{"compound": "rhombohedral Ir4Ni intermetallic", "space_group": "#166", "system": "biaxially strained by -2% in the (0001) plane", "method": "r2SCAN", "remark": "without LO-TO splitting", "top zone-centre optical mode [1/cm]": 262}